Simulation summary

At the r2SCAN on HSE06 geometries level, the C$_{\mathrm{B}}$-C$_{\mathrm{B}}$ associate in h-boron nitride (at the measured lattice, charge +1, spin 1/2, about C2v symmetry, nucleus: B with 3 N at 1.42 to 1.52 Å, 2.49 Å from the atom with the most spin) shows a ¹¹B nuclear quadrupole coupling eQV_zz/h of 3.49 MHz and an atomic spin population (Voronoi partitioning) of 0.004 electrons.